DFT results

## NbSn2PtS8 [P2/m], sheet, 1 layer
rVV10 results
remark: doubtful
density of electronic states g(E) within roughly 0.2 eV on either side of the Fermi level: 0.333 states/eV per atom

## (010) monoclinic Y5ZrN6 surface [#12], film 10.2 angstroms in thickness
r2SCAN+SOC results
density of electronic states g(E) within roughly 0.2 eV on either side of the Fermi level: 0.252 states/eV per atom

## (110) orthorhombic Fe7Co surface [#69], film 9.9 angstroms in thickness
r²SCAN results
density of electronic states g(E) within roughly 0.2 eV on either side of the Fermi level: 0.746 states/eV per atom
spin polarisation of the electronic states near the Fermi level: -58.76 %
maximum spin magnetic moment on a single atom: 3.054 μ_B

## (110) orthorhombic Pt3Au surface [#47], film 6.9 angstroms in thickness
r²SCAN results
remark: doubtful
density of electronic states g(E) within roughly 0.2 eV on either side of the Fermi level: 1.360 states/eV per atom